At the r2SCAN level, AlInScZr (space group I4/mmm) shows an average volume per atom of 20.6 Å3/atom.
According to HSE06, Cd3ZnTe3S (space group Pmm2) (-1% uniaxial strain along [001]) (remark: without LO-TO splitting) has a highest optical phonon frequency at Γ of 258 cm^-1.
At the MS-PBEl level, Sn2YZn (space group I4/mmm) (remark: doubtful: it includes the strain energy of another functional's geometry) shows an E_f of -0.48 eV/atom.
According to LDA, BiGa3InP3 (space group R3m) (remark: doubtful: it includes the strain energy of another functional's geometry) has an E_f of -0.15 eV/atom.